r²SCAN+rVV10 run on ZrSn2O4 (P4/nmm, #129) finished: modulus of rigidity = 48 GPa, tensile modulus = 118 GPa
r²SCAN+rVV10 run on MgB2C2 (Pnnm) finished: magnetization M = 0.00 μB per atom
r²SCAN+U+rVV10 run on (H3O)Fe2O(AsF6)4F (Pmc21, #26) finished: maximum local magnetic moment = 3.78 μ_B, saturation magnetisation μ_0M_s = 0.00 T, E(lowest non-FM order) − E(FM) = -171 meV per magnetic atom
r²SCAN+U+rVV10 run on Fe7O8(OH)4 (Cm) finished: heat of formation = -1.43 eV/atom
r²SCAN run on Sr3AuPO2 (P-3, #147) finished: heat of formation = -1.95 eV/atom
r²SCAN run on FeAl2Ge (Cmc21, #36) finished: magnetization M = 0.00 μB per atom
PBEsol run on Ba2CoCu2N2 (Cmce, #64) finished: bulk modulus B = 73 GPa
r²SCAN+U run on Cu3NiO4 (P-1, #2) finished: mass density = 6.62 g/cc, energy relative to competing phases = 47 meV atom⁻¹
r²SCAN run on Hf2SiO6 (P2/c) finished: mass density = 7.55 g/cc, energy relative to competing phases = 43 meV atom⁻¹, E_coh = 7.35 eV/atom
r²SCAN run on ThFe (Cmcm) finished: r²SCAN-calculated μ_0M_s = 0.00 T
r²SCAN run on V6SnSb (Pm-3, #200) finished: modulus of rigidity = 67 GPa, tensile modulus = 178 GPa
r²SCAN run on Cr2TiCN2 (P-3m1, #164) finished: bulk modulus B = 249 GPa